PET-MAD-S 1.6 (machine-learned potential) predicts that CdHg6S7 in #160 has an elastic stiffness c44 of 10.09 GPa, a Poisson's ratio (Hill) of 0.400, a polycrystalline longitudinal sound velocity of 3.170 km/s, an isotropic aggregate VS of 1.293 km/s and a Debye temperature (elastic) of 147.1 K.
MACE-MPA-0 (machine-learned potential) predicts that MnMoAl in #129 has an elastic stiffness c44 of 87.78 GPa, a Poisson's ratio (Hill) of 0.274, a polycrystalline longitudinal sound velocity of 5.816 km/s, an isotropic aggregate VS of 3.243 km/s and a Debye temperature (elastic) of 445.1 K.